Computed values

HSE06 on r²SCAN geometries gives a Ga atom (bonded to 6 O; 3.74 Å from the defect) at an O vacancy holding one H (charge -1; as H on metal; the missing O was bonded to 1 In and 2 Ga; nearest metals Ga at 1.6 Å, Ga at 2.0 Å, In at 2.2 Å, Ga at 3.3 Å and Ga at 3.3 Å) in amorphous In-Ga mixed oxide with a molar In-to-Ga ratio of 1:5 (remark: such values missed their lab check; a learned potential made the glass; metals trap two of the electrons, and in HSE06 such forms are almost never as stable as charge +1) a ⁷¹Ga quadrupole coupling constant (C_Q) of 7.9 MHz.

r²SCAN+rVV10 predicts that surface-hydroxylated m-ZrO₂(1̄11) having 4.5 bridging hydroxyls (OH) per nm² and then taking up 3.0 HCl/nm² (periodic surface cell, 1.33 nm² in area) (remark: a rebuilt layer, which a real surface needn't reach) has a mean Bader charge of added Cl bonded to 1 Zr of -0.73 e and a mean Cl-Zr bond length for added chlorine bonded to 1 Zr of 2.627 angstrom.

DFT (r2SCAN) predicts that fluorine incorporated in place of oxygen in an amorphous oxide of In, Ga and Zn in the atomic ratio 1:2:1 (on a threefold-coordinated O site with Ga (1.82, 1.90 Å) and In (2.20 Å) neighbors in the pristine host) (remark: a learned potential made the glass; not checked against measurements; one site in one model) has a Fermi level, counted upwards from the conduction band minimum, at which the ion takes two electrons and parts into a neutral O vacancy and a distant ion (charge +1) of 0.63 eV.

rev-vdW-DF2 gives Si₂H₆(ads) → 2 SiH₃(ads) on Mo₃Si(110) (Si-terminated) with a preadsorbed Si coverage of 8.9 nm⁻² (slab area 1.35 × 10⁻¹⁴ cm² per cell) a Si–Si distance at the transition state (breaking bond) of 2.59 angstrom, a magnitude of the TS imaginary frequency with the slab atoms held fixed of 308 cm^-1, a total net Bader charge of the adsorbed species in the TS geometry of 0.06 e and a zero-point vibrational energy correction to the forward reaction barrier of -0.04 eV.